DFT results

compound	space group	system	method	remark	WF [eV]
tetragonal Ru$_{2}$CoAl$_{2}$	I4/mmm	(0 0 1) surface, 7.0 Å film	HSE06	doubtful	3.29
Mg4GaSn5	P4/mmm	(101) surface, 9.9 Å film	r2SCAN+rVV10	-	3.84
Sc$_{2}$PtPdGa$_{4}$	-	(010) slab, about 8 Å thick (on the ordered crystal's own axes), with In for the outermost Ga	HISS	doubtful	4.51
rhombohedral W$_{4}$Mo$_{3}$	R3m	(11$\bar{2}$0) surface, 6.7 Å film	PBEsol	-	4.86
orthorhombic Au$_{3}$SbBi$_{2}$	Cmcm	(1 0 0) surface, 20.4 Å film	PBEsol	-	4.30
orthorhombic ScAgTe$_{2}$O$_{8}$	Cmmm	(1 0 0) surface, 10.1 Å film	PBEsol	-	6.71
orthorhombic LaMn$_{2}$SiN	Cmcm	(1 0 0) surface, 3.8 Å film	PBEsol	not the ground state	3.32
Y4N3	I4/mmm	(100) surface, 4.9 Å film	HSEsol	-	2.34
orthorhombic MnFe$_{2}$Ni$_{3}$	Amm2	(0 1 0) surface, 5.2 Å film	BEEF-vdW	-	4.69
hexagonal Y$_{3}$Ni$_{2}$CuAl$_{3}$	P$\bar{6}$2m	(10$\bar{1}$0) surface, 6.0 Å film	r²SCAN	-	2.85
Cu3Au-type PdCu$_{3}$	-	(3 1 1) surface, 5.5 Å film	r²SCAN	-	4.55
tetragonal CoPt$_{4}$	I4/m	(1 1 0) surface, 12.9 Å film	HSE06	doubtful	5.11
monoclinic Y$_{2}$Pd$_{2}$Cu$_{3}$	C2/m	(0 0 1) surface, 11.8 Å film	PBEsol	-	4.16
orthorhombic BaY$_{2}$NiO$_{5}$	Immm	(1 0 0) surface, 5.6 Å film	PBEsol	not the ground state; doubtful: the cells may be in different spin or electronic states, so their differences needn't come from the stated change	3.05
GeBiGaTe4	R3m	sheet, 1 layer	LDA	doubtful	4.92
HfVS$_{2}$Se$_{2}$	-	neutral Hf vacancy ($\mathrm{Vac_{Hf}}$) in a sheet, 36-atom cell	HSE06	doubtful	6.10
tetragonal BaSr$_{4}$Ca	P4/mmm	(1 0 1) surface, 13.3 Å film	PBEsol	-	2.54
orthorhombic Y$_{4}$CN	Imma	(1 1 0) surface, 7.5 Å film	r²SCAN	-	2.54
monoclinic Au$_{4}$Cu$_{2}$Zn$_{3}$	C2/m	(0 1 0) surface, 3.8 Å film	PBEsol	-	4.60
tetragonal MoRu$_{2}$Si	P4/mmm	(1 1 0) surface, 6.0 Å film	r²SCAN	-	4.70
rhombohedral Ru$_{2}$CoNi$_{2}$Al$_{3}$	R3m	(11$\bar{2}$0) surface, 10.2 Å film	r2SCAN+rVV10	-	4.91
rhombohedral Ir$_{2}$CoAl$_{4}$	R$\bar{3}$m	(0001) surface, 13.3 Å film	BEEF-vdW	-	4.62
tetragonal ScFeGe	I4/mmm	(1 0 0) surface, 7.8 Å film	r²SCAN	doubtful	3.94
Mn$_{2}$Ga$_{2}$Se$_{5}$	-	Si at the Ga position ($\mathrm{Si_{Ga}}$) in a sheet, 25% Si	HSE06	not the ground state	3.82